Calculated properties

We ran rev-vdW-DF2 on Al(CH3)2 adsorbed on Al/Ir-terminated IrAl(110) precovered with 2.9 CH2CHCH2 per nm² (1.02 nm² cell) and found that its shortest interfacial Al–Ir bond, adsorbate Al to surface Ir is 2.62 angstrom, its shortest Al_ads–Al_surf distance is 2.99 angstrom, its Al-C bond length of the adsorbed species is 2.00 angstrom and its max. C-H bond length (adsorbate) is 1.11 angstrom.
We ran HSE06-D3(BJ)//r2SCAN+rVV10 on the etch step (*Si)3CH + NF2(g) → (*Si)3C• + NHF2(g) (NF2• taking H) on 4H-SiC(000-1), with one H on each top C atom (0.98 nm² cell) (remark: this method missed its lab check on barriers; on the hexagonally stacked one of this polytype's two terraces; semilocal DFT tends to lower or remove radicals' barriers) and found that its ΔE_TS vs. isolated reactants is 0.76 eV.
When the band of the Mo-Cl stretch of Cl bonded to Mo (mixed with the Ru-O stretch of O bonded to Mo and Ru; one mode per cell) at the reacting site before the step MoO2Cl* → MoO2* + Cl* (earlier: MoO2Cl2 dissociates at its bond to Cl) on bare Ru(0001) (1.0 nm² cell) is calculated with r2SCAN+rVV10, the mean length of the bonds involved in the stretch is 2.265 angstrom, the interatomic force constant along the bond axis, from the Cartesian Hessian is 14.0 eV/Å² and the contribution of the assigned motion to the band is 65 %.
When an ordered monolayer of the carboxylic acid C13H10O2 (R-COOH → RCOO* + ½ H2, R = biphenyl-4-yl) on Ir(111) (clean surface) (4.49 molecules per nm², 2 per cell) is calculated with rev-vdW-DF2, the average number of bonds formed with the substrate is 2 per molecule and the mean molecule–substrate oxygen–iridium bond distance is 2.11 angstrom.
When MoI4 on Mo(110) with 10.7 preadsorbed Si atoms per nm² (1.12 nm² cell) is calculated with r2SCAN+rVV10//rev-vdW-DF2 (remark: the same calculation in rev-vdW-DF2 missed its lab check on clean surfaces; an adsorbed state may be short-lived), the adsorption energy E_ads (negative = bound) is -3.14 eV.
We ran RPBE at r2SCAN's lattice on Fe on Ga's site next to P on N's site in wurtzite GaN [P63mc] (charge -1, Cs symmetry, local vibrational mode: the 2nd highest of 3, in a phonon gap) (remark: its lab check passed, but had no case like this) and found that its harmonic vibrational frequency is 454 cm-1.
We ran ωB97X-D3(BJ) on the gas-phase ligand exchange V(N(CH3)2)4 + AlH3 → VH(N(CH3)2)3 + AlH2(N(CH3)2) and found that its R_V–N (reacting bond in reactant 1) is 1.85 angstrom, its Mayer bond order of the first reactant's reacting vanadium–nitrogen bond is 0.95, its q(V) (Hirshfeld, reactant 1) is 0.43 e, its r(Al-H) for the reacting bond of reactant 2 is 1.59 angstrom, its Mayer bond order of the reacting Al-H bond in the second reactant is 0.95 and its Hirshfeld charge on Al in the second reactant is 0.49 e.
We ran r2SCAN meta-GGA on a Co atom occupying a La lattice site (Co_La) in hexagonal La2O3 (net spin 4 μB at charge 0 and 3 μB at charge -1) (remark: such values missed their lab check) and found that its free-to-bound emission linewidth at 0 K (electron capture in charge state 0) is 0.50 eV.
We ran r2SCAN molecular dynamics on the recoil ejection of HfS from the surface of rearranged form of bare monoclinic HfO2(001), then modified (O replaced by S: 0.9 per nm²) (kick along the outward normal to the group HfS as a whole with ligands that it shared with its neighbours, which has 5 Hf-O and 2 S-Hf bonds to the surface and whose Hf lies 0.88 Å below the highest atom, 1.06 nm² cell at 0 K, one trajectory after a recoil of 21.61 eV) and found that its net potential-energy increase ΔE_p after 13.28 fs is 1.99 eV, its net potential-energy increase ΔE_p after 24.08 fs is 3.96 eV, its net potential-energy increase ΔE_p after 37.79 fs is 6.18 eV, its net potential-energy increase ΔE_p after 52.39 fs is 7.99 eV, its net potential-energy increase ΔE_p after 68.07 fs is 9.60 eV and its net potential-energy increase ΔE_p after 88.67 fs is 13.44 eV.
When the reaction Si-C + CH3OH → Si-OCH3 + H-C of one molecule with one Si-C bond in hydrogenated amorphous silicon carbide (SiC:H) with 42% H (modelled as Si40C44H60) (at the bond with the lowest transition state found) is calculated with r2SCAN+rVV10 (remark: barely checked against measurements; the glass is a bond-switching model; probably about 0.2 eV too low, to judge by coupled cluster on molecules; the attacked bond doesn't fully break), the energy barrier relative to the most stable pre-reaction complex at the bond is 1.38 eV.
When the gas-phase dissociative electron attachment e⁻ + Pd(MeCp)(allyl) → Pd(allyl) + MeCp⁻ is calculated with r2SCAN-D4//ωB97X-D3(BJ) (remark: not checked against measurements), the thermodynamic energy threshold E_thr at 0 K is 1.67 eV.
When S substituting for Ru at the coincidence interface of RuAl(110) with O-terminated α-quartz SiO2(0001) (one solute atom per 1.26 nm², matched at 10:6 surface cells, rotated by 0°, SiO2 strained by 1.1% and -1%) is calculated with r2SCAN meta-GGA (remark: not checked against measurements; an idealized interface, with no sites tried inside the SiO2; the partner has distorted; may not be fully relaxed; the host has moments that may be an artifact; the interface was relaxed in a higher electronic state; the conductor would break within itself first; the fracture surfaces are metastable; the bare oxygen-rich face may have a lower form), the free surface segregation energy, bulk RuAl substitutional site → RuAl fracture surface (negative when surface-bound) is -3.48 eV.
We ran ωB97M-V/C-PCM//B3LYP-D4 on the aqueous cleavage of the Ge-Ge bond of Ge(OH)2-Ge on an edge of a ten-atom cage cut from germanium and capped with H, as on a (100) face (a cluster model of germanium) by water (3 further explicit waters, in pure water, direct path with no adduct) (remark: this method missed its lab check) and found that its reactant-complex free energy at 25 °C, referenced to the free reactants is 9.8 kJ mol⁻¹, its relative free energy of the post-cleavage intermediate carrying a new group on its center (25 °C, sum of isolated reactants set to zero) is 126.0 kJ mol⁻¹, its ΔG of TS2 vs. separated reactants (H transfer, 25 °C) is 126.0 kJ mol⁻¹ and its ΔG_PC relative to isolated reactants (T = 25 °C) is 34.4 kJ mol⁻¹.
When the H–Mg complex (H_i–Mg_Ga) in zinc-blende GaP (charge 0, atom: P with 1 H at 1.41 Å and 3 Ga at 2.37 to 2.38 Å, 1.4 Å from the defect) is calculated with PBEsol ΔSCF on r2SCAN geometries (remark: such values missed their lab check, which had only other elements; one k-point can split like atoms by about 0.3 eV), the P 2p core-electron binding energy shift (ΔCEBE) relative to the pristine lattice is 0.69 eV.
We ran r2SCAN meta-GGA on an O atom (bonded to 2 Ga and 1 Zn; 3.23 Å from the defect) at interstitial H (charge -1; as H on metal; nearest metals Ga at 1.5 Å, Ga at 2.7 Å, Ga at 2.8 Å, Ga at 3.2 Å and Zn at 3.4 Å) in amorphous Ga-Zn oxide (Ga:Zn = 5:1) (remark: such values missed their lab check; a learned potential made the glass; usually not the lowest form at this charge) and found that its oxygen-17 quadrupolar coupling C_Q is 5.85 MHz and its quadrupole asymmetry parameter η is 0.39.
We ran r2SCAN+rVV10 on the reaction P-O + H2S → P-SH + H-O of one molecule with one P-O bond in borophosphosilicate glass with three B and two P to 14 Si (modelled as Si28B6P4O75) (at one 1.57 Å bond picked for a low transition state and for a low product, with the attacked P bonded to 4 O, and the leaving O to 1 P and 1 Si at an angle of 151° to the bond) (remark: the glass is a bond-switching model; other bonds change too; the highest of 2 saddles; a higher saddle may lie on the way) and found that its ΔZPE‡ relative to the separated gas molecule and glass host is 0.10 eV.
We ran r2SCAN on HSE06 geometries on the vacancy–S complex (V_Ge–S_Ge) in diamond-cubic Ge [Fd-3m, no. 227] (at the measured lattice, charge +1, spin 1/2, about Cs symmetry, nucleus: Ge with 4 Ge at 2.45 to 2.46 Å, 4.16 Å from the atom with the most spin) (remark: probably depends on the cell's size; sensitive to the k-mesh) and found that its spin-up minus spin-down electron count in the atom's Voronoi cell is 0.034 electrons.
We ran harmonic transition-state theory on r2SCAN+rVV10//rev-vdW-DF2 on the reaction AlCl3* → AlCl2* + Cl* on Al-terminated γ-TiAl(110) precovered with 17.5 Al per nm² (1.37 nm² cell) (remark: the same calculation in rev-vdW-DF2 missed its lab check on clean surfaces' barriers; the slab's lower magnetic state isn't used; may be too fast, as any rise to the separated fragments isn't counted) and found that its log10 of the forward rate constant in s⁻¹ at 200 °C is 10.3, its log10 of the forward rate constant in s⁻¹ at 300 °C is 10.8, its log10 of the forward rate constant in s⁻¹ at 400 °C is 11.1 and its log10 of the reactive sticking probability at 300 °C is 0.0.
We ran r2SCAN meta-GGA on the Si–N complex (Si_Al–N_O) in alpha-Al2O3 (charge -2) and found that its Q_Al (Bader, single atom at r = 3.0 Å from the defect centre) is 2.45 e, its Q_O (Bader, single atom at r = 3.0 Å from the defect centre) is -1.65 e, its Q_Al (Bader, single atom at r = 3.3 Å from the defect centre) is 2.52 e, its Q_O (Bader, single atom at r = 3.5 Å from the defect centre) is -1.69 e and its Q_O (Bader, single atom at r = 3.6 Å from the defect centre) is -1.67 e.
When the cyclic adsorbate cyclo[C(CHCH3)CHCHCHCH] on a Rh(100) slab is calculated with optB88-vdW//rev-vdW-DF2 (remark: the same calculation in rev-vdW-DF2 missed its lab check), the adsorption energy E_ads (negative = bound) is -3.89 eV and the ΔE_f [CH4(g)/H2(g) reference] is 4.32 eV.
When a N atom occupying an O lattice site (N_O) in anatase TiO2 (net spin 1 μB at charge +2 and 0 μB at charge +1, in a metastable form at charge +1) is calculated with DD-r2SCAN (remark: one charge is never the lowest (negative U); it has rearranged away from the named sites; a lower electronic state was found; one vibration describes it poorly; the host also self-traps holes; such values missed their lab check), the PL FWHM (0 K, hole capture, initial charge +1) is 0.53 eV.
We ran r2SCAN ΔSCF on r2SCAN+rVV10 geometries on an F atom (bonded to 3 Co of the surface; one of 2 alike) of the adsorbed product of the step WF5* → WF4* + F* (earlier: WF6 dissociates at its bond to F) on adsorbate-free Co (0001) facet (coverage 1.19 per nm²) (remark: its lab check passed, but had no case like this; the product may have lower forms) and found that its F 1s binding energy (referenced to the Fermi level, calibrated to one measured line) is 683.75 eV.
We ran HSE06 hybrid DFT on an O vacancy with added S near the interface of orthorhombic Hf0.5Zr0.5O2(100) on amorphous SiO2 (0.7 Å into the orthorhombic Hf0.5Zr0.5O2 from interface 1) (remark: one site in one model; the defect moves or rebonds away from this site; this method missed its lab check) and found that its A_iso(91Zr) of the atom with the highest spin population, q = +5 is -130.2 MHz.
When the Mg–C complex (Mg_Zr–C_O) in baddeleyite (ZrO2) (charge -1, spin 1/2, on the O site with 3 Zr at a mean 2.09 Å, about C1 symmetry, nucleus: O with 3 Zr at 2.04 to 2.13 Å, 2.81 Å from the atom with the most spin) is calculated with DD-PBE0 on HSE06 geometries (remark: this charge is never the stable one), the isotropic part of the ¹⁷O hyperfine tensor is -4.36 MHz, the uniaxial hyperfine constant b of the oxygen-17 nucleus (A∥ = a + 2b) is -1.40 MHz and the spin-up minus spin-down electron count in the atom's Voronoi cell is 0.008 electrons.
We ran r2SCAN meta-GGA on O_Si at the extrinsic Frank partial in Si [Fd-3m, no. 227] (Burgers vector 1/3⟨111⟩, line along ⟨110⟩, fault plane (111), core structure: 5/7 ring, with every atom fourfold, one defect per 15.4 Å of line) (remark: this method missed its lab check) and found that its segregation energy to the dislocation for charge state 0, sign chosen so that positive means attraction is 2.14 eV.
When Pd on Ta's site in amorphous Ta39Al14N47 (mean over sites) is calculated with PBEsol on r2SCAN geometries (remark: not checked against measurements; a learned potential made the glass; some hops differ from the host atom's; some hops don't start from their lowest state; sites were chosen for an easy hop of the host's atom), the defect-pair binding energy with a neighbouring V_Ta (positive: attractive, negative: repulsive) is -0.59 eV and the difference in vacancy-mediated diffusion activation energy from Ta self-diffusion, taken as barrier difference less vacancy binding energy is -0.41 eV.
When one H2O molecule in GeO2 (amorphous) is calculated with r2SCAN+rVV10 (remark: not checked against measurements; a learned potential made the glass; in some cells what the saddle joins is unconfirmed, or one of the path's saddles is unconfirmed, so the barrier may be too low, or a lower path may be missing, or the gas only turns or shifts at the saddle), the overall permeation barrier along the optimal minimum-energy path (MEP) through the glass, referenced to the isolated gas species (5-cell median) is -0.20 eV, the ZPE-corrected E_a for permeation (energy maximum on the lowest-barrier route through the amorphous solid, relative to the free gaseous permeant, median of 5 cells) is -0.10 eV, the median diffusion activation energy E_D (5 cells, maximum along the most favourable pathway through the glass, measured from the most stable site) is 0.73 eV and the ZPE-corrected diffusion barrier (highest point on the lowest-barrier path through the glass, relative to the most stable site, median of 5 cells) is 0.70 eV.
When an O atom (bonded to 2 In and 2 Zn; to 2 In and 3 Zn without the defect; 3.20 Å from the defect) at an O vacancy holding one H (charge +1; as H on metal; the missing O was bonded to 2 In and 2 Zn; nearest metals Zn at 1.9 Å, In at 2.0 Å, Zn at 2.3 Å, In at 2.4 Å and Zn at 3.3 Å) in amorphous ternary oxide containing indium and zinc in a mole ratio of 1 to 2 is calculated with r2SCAN meta-GGA (remark: such values missed their lab check; a learned potential made the glass), the oxygen-17 quadrupolar coupling C_Q is 2.85 MHz and the quadrupole asymmetry parameter η is 0.56.
When a single O vacancy in the near-interface region of an amorphous SiO2/(-201)-oriented β-Ga2O3 structure (1.5 Å into the amorphous SiO2 from interface 1, total charge 0, reaction: among the atoms of Si-Si + HF, a step that breaks Ga-O and F-H and forms Ga-O, Ga-O, Ga-O, Si-H and Si-F) is calculated with r2SCAN meta-GGA (remark: one path at one site in one model; a more direct path may be much lower; may include a change elsewhere in the stack; more than one step, with one saddle converged; the products have a lower arrangement; only H's modes are counted, with one too many at the saddle; not checked against measurements), the ZPE correction to the forward barrier (H) is 0.010 eV, the forward-barrier shift from zero-point motion with deuterium is 0.007 eV, the ΔE_ZPE,rev (H) is 0.046 eV, the ΔE_ZPE,rev (D) is 0.033 eV, the ZPE correction to the reaction energy (H) is -0.036 eV and the zero-point energy contribution to ΔE of reaction, with deuterium is -0.026 eV.
We ran r2SCAN+rVV10 on r2SCAN geometries on Co_i in amorphous ZrSiO4 (charge -1, Fermi level at mid-gap, mean over cells' lowest sites) (remark: not checked against measurements; a learned potential made the glass) and found that its insertion energy relative to bulk Co is 3.79 eV and its solution energy relative to a free Co atom is -1.10 eV.
When the reaction MoH2Cp2(g) + 3 SiH3Cl(g) → MoSi2(s) + cyclo[CH(SiCl3)CHCHCHCH](g) + CpH(g) + 5 H2(g) is calculated with optB88-vdW//rev-vdW-DF2 (remark: this method missed its lab check, putting depositions too far uphill), the ΔE_elec of reaction is -1.51 eV, the reaction Gibbs energy at 200 °C with all gaseous species at partial pressures of 1 bar is -3.13 eV, the reaction Gibbs energy at 300 °C with all gaseous species at partial pressures of 1 bar is -3.44 eV and the reaction Gibbs energy at 400 °C with all gaseous species at partial pressures of 1 bar is -3.76 eV.
We ran HSE06 on r2SCAN geometries on an H atom (neighbours In at 1.90 Å (which has 5 O), In at 2.29 Å (5 O), In at 2.33 Å (5 O); nearest O at 2.61 and 2.62 Å) at an O vacancy holding one H (charge +1; as H on metal; the missing O was bonded to 4 In; nearest metals In at 2.2 Å, In at 2.2 Å, In at 2.4 Å, In at 2.6 Å and In at 3.6 Å) in amorphous ternary oxide containing indium and gallium in a mole ratio of 2 to 1 (remark: such values missed their lab check, which had only other elements; a learned potential made the glass) and found that its C_Q(²H) is 0.032 MHz and its quadrupole asymmetry parameter η is 0.61.